First-principles data

When the reaction Si-O + H2 → Si-H + H-O of one molecule with one Si-O bond in amorphous Si<sub>40</sub>O<sub>40</sub>N<sub>18</sub>C<sub>10</sub>H<sub>14</sub> cell representing SiOCN with 11 at.% H (at one 1.68 Å bond picked for a low transition state, with the attacked Si bonded to 2 O, 1 N and 1 C, and the leaving O to 2 Si at an angle of 153° to the bond, with the molecule beside it, before it reacts) is calculated with r2SCAN+rVV10 (remark: the glass is a bond-switching model), the Bader charge on Si at the site of attack is 3.04 e, the AIM charge on the departing oxygen atom is -1.63 e, the Bader charge on the attacking H atom of the molecule is -0.03 e and the AIM charge on the hydrogen atom being transferred is 0.03 e.
We ran r2SCAN+rVV10 on the reaction Si-CH3 + H2 → Si-H + CH4 of one molecule with one Si-CH3 bond in Si<sub>22</sub>C<sub>22</sub>O<sub>33</sub>H<sub>66</sub> model of organosilicate glass (SiCOH) with a methyl-to-silicon ratio of 1 (at one 1.86 Å bond picked for a low transition state, with the attacked Si bonded to 2 O and 2 C, and the leaving C to 3 H and 1 Si at angles of 110°, 111° and 112° to the bond, before the molecule comes) (remark: the glass is a bond-switching model) and found that its Bader charge on Si at the site of attack is 3.04 e and its AIM charge on the departing carbon atom is -0.75 e.
When the reaction Si-O + HCl → Si-Cl + H-O of one molecule with one Si-O bond in Si<sub>27</sub>C<sub>18</sub>O<sub>45</sub>H<sub>54</sub> model of organosilicate glass (SiCOH) with a methyl-to-silicon ratio of 2:3 (reaction product for one scissile bond of 1.63 Å, chosen for a low-energy TS, Si under attack linked to 3 O and 1 C, leaving-group O linked to 2 Si at 140° to that bond) is calculated with r2SCAN+rVV10 (remark: the glass is a bond-switching model), the Bader charge on Si at the site of attack is 3.07 e, the AIM charge on the departing oxygen atom is -1.46 e, the AIM charge on the chlorine atom from the reactant molecule is -0.77 e and the AIM charge on the hydrogen atom being transferred is 0.64 e.
We ran r2SCAN+rVV10 on the reaction Si-C + H2O → Si-OH + H-C of one molecule with one Si-C bond in hydrogenated amorphous silicon carbonitride (a-SiCN:H, 21 at.% H, Si<sub>46</sub>N<sub>32</sub>C<sub>26</sub>H<sub>28</sub> cell) (at one 1.92 Å bond picked for a low transition state, with the attacked Si bonded to 1 H, 1 N and 2 C, and the leaving C to 1 H and 3 Si at angles of 97°, 112° and 133° to the bond, with the molecule beside it, before it reacts) (remark: the glass is a bond-switching model) and found that its Bader charge on Si at the site of attack is 2.89 e, its AIM charge on the departing carbon atom is -2.11 e, its AIM charge on the oxygen atom from the reactant molecule is -1.40 e and its AIM charge on the hydrogen atom being transferred is 0.64 e.
We ran r2SCAN+rVV10 on the reaction Si-CH3 + H2 → Si-H + CH4 of one molecule with one Si-CH3 bond in OSG network (SiCOH) of composition Si<sub>30</sub>C<sub>10</sub>O<sub>55</sub>H<sub>30</sub> with a third as many CH3 groups as silicon atoms (pre-reaction complex at one representative 1.83 Å Si–C bond, attacked Si coordinated by 3 O and 1 C, leaving C by 3 H and 1 Si at 109°, 111° and 113° to that bond) (remark: the glass is a bond-switching model) and found that its Bader charge on Si at the site of attack is 3.15 e, its AIM charge on the departing carbon atom is -0.76 e, its Bader charge on the attacking H atom of the molecule is -0.01 e and its AIM charge on the hydrogen atom being transferred is 0.01 e.
When the reaction Si-N + NH3 → Si-NH2 + H-N of one molecule with one Si-N bond in silicon-rich amorphous SiN:H network in which H makes up 13% of the atoms (Si<sub>52</sub>N<sub>56</sub>H<sub>16</sub> cell) (at one 1.75 Å bond picked for a low transition state, with the attacked Si bonded to 3 N and 1 Si, and the leaving N to 1 H and 2 Si at angles of 109° and 123° to the bond, with the molecule beside it, before it reacts) is calculated with r2SCAN+rVV10 (remark: the glass is a bond-switching model), the Bader charge on Si at the site of attack is 2.76 e, the AIM charge on the departing nitrogen atom is -1.96 e, the AIM charge on the nitrogen atom from the reactant molecule is -1.36 e and the AIM charge on the hydrogen atom being transferred is 0.45 e.
When the reaction Si-H + HBr → Si-Br + H2 of one molecule with one Si-H bond in Si<sub>44</sub>N<sub>62</sub>H<sub>26</sub> model of a-SiN:H with 20% hydrogen content (at one 1.47 Å bond picked as typical, with the attacked Si bonded to 1 H and 3 N, and the leaving H to 1 Si, in the product) is calculated with r2SCAN+rVV10 (remark: the glass is a bond-switching model), the Bader charge on Si at the site of attack is 2.97 e and the AIM charge on the bromine atom from the reactant molecule is -0.70 e.
When the reaction Si-CH3 + H2 → Si-H + CH4 of one molecule with one Si-CH3 bond in amorphous hydrogenated silicon carbide (a-SiC:H) containing 42 at.% hydrogen (Si<sub>40</sub>C<sub>44</sub>H<sub>60</sub> model) (at one 1.88 Å bond picked as typical, with the attacked Si bonded to 4 C, and the leaving C to 3 H and 1 Si at angles of 109°, 112° and 113° to the bond, at the transition state) is calculated with r2SCAN+rVV10 (remark: the glass is a bond-switching model; other bonds change too), the Bader charge on Si at the site of attack is 2.70 e, the AIM charge on the departing carbon atom is -0.50 e, the Bader charge on the attacking H atom of the molecule is -0.55 e and the AIM charge on the hydrogen atom being transferred is 0.10 e.
We ran r2SCAN+rVV10 on the reaction Si-N + HF → Si-F + H-N of one molecule with one Si-N bond in hydrogenated amorphous silicon carbonitride (SiCN:H) with 39% H (modelled as Si36N22C28H54) (at one 1.76 Å bond picked for a low transition state, with the attacked Si bonded to 1 H, 1 N and 2 C, and the leaving N to 3 Si at angles of 106° and 117° to the bond, in the product) (remark: the glass is a bond-switching model) and found that its Bader charge on Si at the site of attack is 2.87 e, its AIM charge on the departing nitrogen atom is -1.96 e, its AIM charge on the fluorine atom from the reactant molecule is -0.87 e and its AIM charge on the hydrogen atom being transferred is 0.42 e.
When the reaction Si-Si + H2O → Si-OH + H-Si of one molecule with one Si-Si bond in a-SiOₓ (x = 1.5, Si<sub>44</sub>O<sub>66</sub> model) (at one 2.33 Å bond picked as typical, with the attacked Si bonded to 3 O and 1 Si, and the leaving Si to 1 O and 3 Si at angles of 104°, 108° and 114° to the bond, before the molecule comes) is calculated with r2SCAN+rVV10 (remark: the glass is a bond-switching model), the Bader charge on Si at the site of attack is 2.25 e and the AIM charge on the departing silicon atom is 1.04 e.
We ran r2SCAN+rVV10 on the reaction Si-O + H2O → Si-OH + H-O of one molecule with one Si-O bond in amorphous SiO2 of low density (at one 1.63 Å bond picked as typical, with the attacked Si bonded to 4 O, and the leaving O to 2 Si at an angle of 136° to the bond, in the product) (remark: the glass is a bond-switching model) and found that its Bader charge on Si at the site of attack is 3.26 e, its AIM charge on the departing oxygen atom is -1.49 e, its AIM charge on the oxygen atom from the reactant molecule is -1.46 e and its AIM charge on the hydrogen atom being transferred is 0.68 e.
We ran r2SCAN+rVV10 on the reaction Si-C + H2 → Si-H + H-C of one molecule with one Si-C bond in amorphous silicon oxycarbide with 9% C and no H (modelled as Si42C10O64) (at one 1.89 Å bond picked as typical, with the attacked Si bonded to 2 O and 2 C, and the leaving C to 4 Si at angles of 84°, 103° and 112° to the bond, before the molecule comes) (remark: the glass is a bond-switching model) and found that its Bader charge on Si at the site of attack is 3.01 e and its AIM charge on the departing carbon atom is -2.68 e.
When the reaction Si-O + H2O → Si-OH + H-O of one molecule with one Si-O bond in borophosphosilicate glass (BPSG) with 3 B and 2 P atoms per 14 Si atoms (Si<sub>28</sub>B<sub>6</sub>P<sub>4</sub>O<sub>75</sub> cell) (one 1.62 Å bond taken as typical, in a 143° Si–O–Si linkage with 4 O on the attacked Si and 2 Si on the leaving-group O, on reaching the transition state) is calculated with r2SCAN+rVV10 (remark: the glass is a bond-switching model), the Bader charge on Si at the site of attack is 3.26 e, the AIM charge on the departing oxygen atom is -1.53 e, the AIM charge on the oxygen atom from the reactant molecule is -1.42 e and the AIM charge on the hydrogen atom being transferred is 0.69 e.
When the reaction Si-O + H2O → Si-OH + H-O of one molecule with one Si-O bond in Si<sub>30</sub>B<sub>8</sub>O<sub>72</sub> model of borosilicate glass with four B for every 15 Si (single typical site, bond length 1.63 Å, target Si coordination: 4 O, leaving O coordination: 2 Si, bond angle at O: 140°, evaluated for the reaction product) is calculated with r2SCAN+rVV10 (remark: the glass is a bond-switching model), the Bader charge on Si at the site of attack is 3.26 e, the AIM charge on the departing oxygen atom is -1.48 e, the AIM charge on the oxygen atom from the reactant molecule is -1.50 e and the AIM charge on the hydrogen atom being transferred is 0.68 e.
We ran r2SCAN+rVV10 on the reaction Si-Si + H2 → Si-H + H-Si of one molecule with one Si-Si bond in hydrogenated amorphous silicon, with 10% H (modelled as H12Si108) (at one 2.33 Å bond picked as typical, with the attacked Si bonded to 4 Si, and the leaving Si to 4 Si at angles of 89°, 111° and 134° to the bond, before the molecule comes) (remark: a learned potential made the glass) and found that its Bader charge on Si at the site of attack is 0.02 e and its AIM charge on the departing silicon atom is 0.10 e.
We ran r2SCAN+rVV10 on the reaction Si-O + HBr → Si-Br + H-O of one molecule with one Si-O bond in Si<sub>32</sub>P<sub>4</sub>O<sub>74</sub> supercell representing PSG with Si/P = 8 (at one 1.63 Å bond picked for a low product, with the attacked Si bonded to 4 O, and the leaving O to 2 Si at an angle of 137° to the bond, with the molecule beside it, before it reacts) (remark: the glass is a bond-switching model) and found that its Bader charge on Si at the site of attack is 3.26 e, its AIM charge on the departing oxygen atom is -1.63 e, its AIM charge on the bromine atom from the reactant molecule is -0.12 e and its AIM charge on the hydrogen atom being transferred is 0.15 e.
We ran r2SCAN+rVV10 on the reaction Si-C + HCl → Si-Cl + H-C of one molecule with one Si-C bond in organosilicate glass (SiCOH) with CH2 as a quarter of its bridges (modelled as Si32C16O48H32) (at one 1.9 Å bond picked for a low product, with the attacked Si bonded to 1 O and 3 C, and the leaving C to 2 H and 2 Si at angles of 108°, 109° and 117° to the bond, before the molecule comes) (remark: the glass is a bond-switching model) and found that its Bader charge on Si at the site of attack is 2.91 e and its AIM charge on the departing carbon atom is -1.39 e.
When the reaction Si-O + H2O → Si-OH + H-O of one molecule with one Si-O bond in amorphous MgSiO3 (at one 1.61 Å bond picked as typical, with the attacked Si bonded to 4 O, and the leaving O to 1 Si and 3 Mg at angles of 82°, 99° and 113° to the bond, with the molecule beside it, before it reacts) is calculated with r2SCAN+rVV10 (remark: a learned potential made the glass; other bonds change too), the Bader charge on Si at the site of attack is 3.23 e, the AIM charge on the departing oxygen atom is -1.63 e, the AIM charge on the oxygen atom from the reactant molecule is -1.35 e and the AIM charge on the hydrogen atom being transferred is 0.61 e.
We ran r2SCAN+rVV10 on the reaction Si-N + HBr → Si-Br + H-N of one molecule with one Si-N bond in vitreous Si<sub>2</sub>N<sub>2</sub>O (at one 1.76 Å bond picked as typical, with the attacked Si bonded to 1 O and 3 N, and the leaving N to 3 Si at angles of 134° and 139° to the bond, before the molecule comes) (remark: a learned potential made the glass) and found that its Bader charge on Si at the site of attack is 3.11 e and its AIM charge on the departing nitrogen atom is -2.26 e.
When the reaction Si-O + HF → Si-F + H-O of one molecule with one Si-O bond in a-SiO<sub>2</sub> (1 OH per 6 Si, Si<sub>36</sub>O<sub>75</sub>H<sub>6</sub> supercell) (one 1.62 Å bond taken as typical, in a 142° Si–O–Si linkage with 4 O on the attacked Si and 2 Si on the leaving-group O, on reaching the transition state) is calculated with r2SCAN+rVV10 (remark: the glass is a bond-switching model), the Bader charge on Si at the site of attack is 3.26 e, the AIM charge on the departing oxygen atom is -1.56 e, the AIM charge on the fluorine atom from the reactant molecule is -0.81 e and the AIM charge on the hydrogen atom being transferred is 0.69 e.
We ran r2SCAN+rVV10 on the reaction Si-C + H2O → Si-OH + H-C of one molecule with one Si-C bond in amorphous Si<sub>28</sub>B<sub>24</sub>N<sub>54</sub>C<sub>8</sub>H<sub>10</sub> cell representing SiBCN with 8 at.% H (at one 1.97 Å bond picked for a low product, with the attacked Si bonded to 3 N and 1 C, and the leaving C to 4 Si at angles of 94°, 115° and 116° to the bond, in the product) (remark: the glass is a bond-switching model; other bonds change too; the molecule splits at another bond first) and found that its Bader charge on Si at the site of attack is 3.08 e, its AIM charge on the departing carbon atom is -2.09 e, its AIM charge on the oxygen atom from the reactant molecule is -1.50 e and its AIM charge on the hydrogen atom being transferred is 0.04 e.
We ran r2SCAN+rVV10 on the reaction Si-N + H2S → Si-SH + H-N of one molecule with one Si-N bond in vitreous Si<sub>3</sub>N<sub>4</sub> (TS, one site selected for low E<sub>TS</sub>: d(Si–N) = 1.82 Å, CN(attacked Si) = 4 N, CN(leaving N) = 3 Si, angles to the bond 90° and 134°) (remark: a learned potential made the glass; other bonds change too; the highest of 2 saddles) and found that its Bader charge on Si at the site of attack is 3.00 e, its AIM charge on the departing nitrogen atom is -2.12 e, its AIM charge on the sulfur atom from the reactant molecule is -0.37 e and its AIM charge on the hydrogen atom being transferred is 0.18 e.
When the reaction Si-O + HF → Si-F + H-O of one molecule with one Si-O bond in fluorosilicate glass (SiOF) with 7% F (modelled as Si36F8O68) (at one 1.63 Å bond picked for a low transition state, with the attacked Si bonded to 4 O, and the leaving O to 2 Si at an angle of 132° to the bond, in the product) is calculated with r2SCAN+rVV10 (remark: the glass is a bond-switching model), the Bader charge on Si at the site of attack is 3.28 e, the AIM charge on the departing oxygen atom is -1.46 e, the AIM charge on the fluorine atom from the reactant molecule is -0.85 e and the AIM charge on the hydrogen atom being transferred is 0.67 e.